## a-SiO2 with an OH site density of 4.1 sites/nm², reaction O-H* + Ru(cymene)(chd) → O-Ru(cymene)(chd·H)* (Ru(cymene)(chd) = (1,3-cyclohexadiene)(p-cymene)ruthenium) at a full inhibitor layer of bis(dimethylamino)dimethylsilane (bound by SiMe2(NMe2)2 + H* → SiC4H12N* + C2H7N; 2.1 per nm²), A = 1.45 nm² per cell
r²SCAN+rVV10 results
remark: an unconfirmed saddle; one patch of a glass that a learned potential made; the slab has a lower form
partial charge of the reacting O atom at the transition state from Bader analysis: -1.56 e
partial charge of the reacting H atom at the transition state from Bader analysis: 0.08 e
partial charge of the reacting Ru atom at the transition state from Bader analysis: 0.82 e
partial charge of the reacting C atom at the transition state from Bader analysis: 0.00 e